Calculated properties

Task: estimate the r2SCAN result for YHf₂TaN₄ (P6₃/mmc).
Answer: volume per atom 11.9 A^3/atom

Q: What does HSEsol give for Rb₂AlS₂I (C2/m)?
A: The volume per atom is 34.9 A^3/atom.

Q: What does r²SCAN+U give for Co2FeSb3O12 (P21/c)?
A: The volume per atom is 10.9 A^3/atom.

Q: What does r2SCAN give for ScNi₂Be₃ (P6/mmm)?
A: The volume per atom is 11.1 A^3/atom.

Task: estimate the PBE result for Cr3O5 (C2/c).
Answer: volume per atom 9.9 A^3/atom

Q: What does r2SCAN give for anti-Ruddlesden-Popper Sr₄Sb₂O (I4/mmm)?
A: The volume per atom is 30.6 A^3/atom.

Q: What does r2SCAN give for K2Mn4S5 (C2/m)?
A: The volume per atom is 25.4 A^3/atom.

Task: estimate the r2SCAN result for KMgNiF₇ (C2/m).
Answer: volume per atom 13.0 A^3/atom

Q: What does r2SCAN give for NaIn₂ (P6₃/mmc)?
A: The volume per atom is 26.5 A^3/atom.

Q: What does r²SCAN+rVV10 give for Cs₃AgTe (P6₃/mmc)?
A: The volume per atom is 62.3 A^3/atom.

Task: estimate the r2SCAN result for NaIrS2 (P-3m1).
Answer: volume per atom 17.9 A^3/atom

Task: estimate the HSE06 result for MgInPTe (Pmn2₁).
Answer: volume per atom 29.3 A^3/atom

Task: estimate the r2SCAN result for PbCdS₂ (R3̄m).
Answer: volume per atom 23.4 A^3/atom

Q: What does r2SCAN give for Ti₅Mo₂C₃N₄ (R3m)?
A: The volume per atom is 9.8 A^3/atom.

Q: What does r²SCAN+rVV10 give for NaCaBi (P63/mmc)?
A: The volume per atom is 29.4 A^3/atom.

Q: What does PBEsol give for Sr₂BeCrN₄ (Cmc2₁)?
A: The volume per atom is 13.1 A^3/atom.